DFT results

distorted cubic TaN(100) without adsorbates, surface Ta atom (bonded to 5 N, and to Si of the adsorbate; 0.5 Å below the adsorbate-free surface's top heavy atom) beside intact adsorbed SiHCl3, coverage 0.65 per nm²
functional: RPBE ΔSCF on r²SCAN+rVV10 geometries
remark: its lab check passed, but had no case like this; the thin slab distorts; the surface is metastable, as it has a lower form; partly dissociated, with a bond stretched by over 18%; the slab is probably too thin, so it may be 0.4 eV off; at best metastable, as a reacted form is lower
XPS chemical shift of Ta 4f7/2 from the substrate component: -0.33 eV

pristine cobalt (0001) substrate, Ta atom (bonded to 5 Cl, and to 3 Co of the surface) of intact adsorbed TaCl5, coverage 1.19 per nm²
functional: r²SCAN ΔSCF on r²SCAN+rVV10 geometries
remark: not checked against measurements; about the mean of a spin-split line; less sure for a transition metal in a compound
E_B(Ta 4f7/2) + Φ(adsorbate-free surface) − E_B(Ta 4f7/2 of Ta bonded to 5 Cl in gas-phase TaCl₅): -4.82 eV
tantalum 4f7/2 chemical shift (initial-state part, relative to tantalum bonded to 5 Cl in TaCl₅ vapour, after adding the work function of the surface without adsorbates): -1.29 eV
final-state (FS) term of the Ta 4f7/2 CLS (ref. Ta bound to 5 Cl in TaCl₅ gas, adsorbate-free surface WF added): -3.53 eV